According to r²SCAN, Mg5Ga3 [I4/mcm] has an imaginary part of the interband dielectric function averaged over 800–2500 nm of 72.9, a volume-normalized absorption cross-section of a small spherical particle in water, averaged over λ = 700–1350 nm of 2.1 μm² per μm³ and a volume-normalized absorption cross-section of a small spherical particle in water, averaged over λ = 400–700 nm of 9.8 μm² per μm³.
At the r²SCAN level, CaNiAs (calcium nickel arsenide) [P6_3/mmc] shows an imaginary part of the interband dielectric function averaged over 800–2500 nm of 14.0, a volume-normalized absorption cross-section of a small spherical particle in water, averaged over λ = 700–1350 nm of 6.3 μm² per μm³ and a volume-normalized absorption cross-section of a small spherical particle in water, averaged over λ = 400–700 nm of 31.4 μm² per μm³.